First-principles data

At the B2GP-PLYP-D3(BJ)//ωB97X-D3(BJ) level, gaseous AsOCl (name: chlorooxoarsenic) (remark: not checked against measurements) shows a vertical ionization potential of 11.19 eV, an adiabatic ionization energy of 10.88 eV, an EA_v of 1.32 eV, an adiabatic electron affinity Eea of 1.67 eV and a first VDE of the corresponding monoanion of 1.82 eV.
According to r2SCAN+rVV10//rev-vdW-DF2, the reaction Al(CH3)(Cp)* → Al(Cp)* + CH3* on Al-terminated Al3Ti(110) (remark: the same calculation in rev-vdW-DF2 missed its lab check) has an intrinsic activation energy of the surface step, from the adsorbed reactant of 0.12 eV.
According to DD-r2SCAN, Ge on N's site in β-Si3N4 [P63/m] (on the N site with 3 Si neighbours at a mean 1.73 Å, net spin 0 μB at charge +1 and 1 μB at charge 0) (remark: one charge is never the lowest (negative U); such values missed their lab check) has an Eem for electron capture at q = +1 (vertical, if radiative) of 1.51 eV, a Franck-Condon photoionization energy for electron release from charge 0 of 4.08 eV, a vertical emission energy for radiative capture of a hole by the defect in charge state 0 of 2.88 eV and a vertical absorption energy for exciting a valence band electron to the defect at charge +1 of 5.44 eV.
At the RPBE//rev-vdW-DF2 level, the elementary step CH3C(C)C(C)CH3* + O* → CH3C(C)C(C)CH2* + OH* on Ru(0001) (remark: not checked against measurements) shows a reaction energy with each species adsorbed separately of 0.81 eV.